When trigonal AlLuO₃ (P-3m1) is calculated with DFT (PBE) (remark: doubtful: it includes the strain energy of another functional's geometry), the E_form is -2.78 eV atom⁻¹.

When orthorhombic GeZr₂O₆ (C222) is calculated with DFT (PBE), the E_form is -2.69 eV atom⁻¹.

We ran DFT (PBEsol) on tetragonal AlPO₄ (I-4) and found that its E_form is -2.73 eV atom⁻¹. When AlPO4 (phase not stated) is measured, the formation enthalpy is -1733.8 kJ/mol (single crystal, 298 K).

We ran DFT (PBE) on WTiS3Se (P3m1) (remark: doubtful: it includes the strain energy of another functional's geometry) and found that its E_form is -0.94 eV atom⁻¹.

When MnBiTe3 (C2/m) is calculated with r²SCAN+rVV10 (remark: doubtful: it includes the strain energy of another functional's geometry), the E_form is -0.22 eV atom⁻¹.

When D019 Fe₃Sn (P6₃/mmc) (magnetic ordering: ferromagnetic) is calculated with AM05 (remark: doubtful: it includes the strain energy of another functional's geometry), the E_form is 0.08 eV atom⁻¹.

We ran r²SCAN+rVV10 on trigonal Si₆C₅Ge (P3m1) (remark: doubtful: it includes the strain energy of another functional's geometry) and found that its E_form is -0.10 eV atom⁻¹.

When trigonal InGaAlSb₃ (P3m1) is calculated with DFT (PBE), the E_form is -0.12 eV atom⁻¹.

When trigonal Zn₆S₃Te₂Se (P31m) is calculated with PET-OMAD-S (machine-learned potential), the E_form is -0.60 eV atom⁻¹.

When hexagonal RuSi (P6₃/mmc) is calculated with PET-OMAD-S (machine-learned potential), the E_form is -0.42 eV atom⁻¹. Measurements on RuSi (phase not stated) find a formation enthalpy of -84.098 kJ/mol.

When tetragonal Ni₂AsBr (P-4m2) is calculated with PET-OMat-S (machine-learned potential), the E_form is 0.00 eV atom⁻¹.

We ran rev-vdW-DF2 on trigonal WHfSTe₃ (P-3m1) and found that its E_form is -0.57 eV atom⁻¹.

We ran r2SCAN meta-GGA on monoclinic Y₂GeSiO₇ (Cm) and found that its E_form is -3.21 eV atom⁻¹.

When trigonal TiSiC₂ (P3m1) is calculated with r2SCAN meta-GGA (remark: doubtful: it includes the strain energy of another functional's geometry), the E_form is -0.26 eV atom⁻¹.

When zircon-type BTaO₄ is calculated with r2SCAN meta-GGA, the E_form is -2.93 eV atom⁻¹.

We ran DFT (PBE) on monoclinic Ge₂WO₅ (C2/m) (remark: doubtful: it includes the strain energy of another functional's geometry) and found that its E_form is -1.62 eV atom⁻¹.

When orthorhombic PbHf₃Se₈ (Cmmm) is calculated with PET-OMat-S (machine-learned potential), the E_form is -0.88 eV atom⁻¹.

When AlBAs2 (Cmm2) is calculated with DFT-LDA (remark: doubtful: it includes the strain energy of another functional's geometry), the E_form is 0.45 eV atom⁻¹.

We ran DFT (PBEsol) on hexagonal SrMnS₃ (P6₃mc) (remark: doubtful: it includes the strain energy of another functional's geometry) and found that its E_form is -1.14 eV atom⁻¹.

When SnGe7C4 (Cm) is calculated with DFT-LDA, the E_form is 0.57 eV atom⁻¹.

When trigonal V₂SSe₃ (P-3m1) is calculated with DFT (PBE) (remark: doubtful: it includes the strain energy of another functional's geometry), the E_form is -0.73 eV atom⁻¹.

When rhombohedral ZrSiC₂ (R3m) is calculated with DFT-LDA (remark: doubtful: it includes the strain energy of another functional's geometry), the E_form is 0.04 eV atom⁻¹.

We ran r2SCAN meta-GGA on tetragonal SnGeO₂ (P4/nmm) (remark: doubtful: it includes the strain energy of another functional's geometry) and found that its E_form is -1.21 eV atom⁻¹.

We ran DFT (PBE) on monoclinic Co₂Ni₂GeSi₃ (Pm) (remark: doubtful: it includes the strain energy of another functional's geometry) and found that its E_form is -0.44 eV atom⁻¹.

We ran DFT (PBE) on orthorhombic Hf₃ZrN₂ (Amm2) and found that its E_form is -1.26 eV atom⁻¹.

We ran DFT (PBE) on trigonal Ru₃Co₆Cu₅ (P3m1) (remark: doubtful: it includes the strain energy of another functional's geometry) and found that its E_form is 0.16 eV atom⁻¹.

When LaBi2 (Cmmm) is calculated with MACE-MPA-0 (machine-learned potential), the E_form is -0.75 eV atom⁻¹.

When rhombohedral Hg₂PF (R3m) is calculated with PET-MAD-S 1.6 (machine-learned potential), the E_form is -0.43 eV atom⁻¹.

When rhombohedral CoNi₂TeO₆ (R3) is calculated with DFT (PBE), the E_form is -0.80 eV atom⁻¹.

We ran revPBE on Cs2Pb2Cl3Br3 (Pmm2) (remark: doubtful: it includes the strain energy of another functional's geometry) and found that its E_form is -1.64 eV atom⁻¹.

We ran r2SCAN meta-GGA on In3GaAlAs5 (R3m) and found that its E_form is -0.43 eV atom⁻¹.

We ran r2SCAN meta-GGA on monoclinic SnGe₃Se₂Te₂ (C2/m) and found that its E_form is -0.12 eV atom⁻¹.